Simulation summary

formula, symmetry, system, functional, density [g/cc], cohesive energy of the solid [eV atom⁻¹], density of states at the Fermi level [per eV per atom]
gold germanide (Au2Ge), Imma, spin-paired calculation, r²SCAN, 13.22, 3.53, 0.215